monoclinic ZrO2 in P21/c, Cl on O's site next to F on O's site, charge -1, spin 1/2, on the O site with 3 Zr at a mean 2.09 Å and the O site with 3 Zr at a mean 2.09 Å, about C1 symmetry, nucleus: Zr with 7 O at 2.06 to 2.26 Å, 3.19 Å from the atom with the most spin by DD-PBE0 on HSE06 geometries (remark: this charge is never the stable one) => Voronoi spin population of the atom 0.145 electrons